With DFT-PBEsol, we obtain for InGaCuO4 [R3m] a volume of 11.6 Å³ per atom.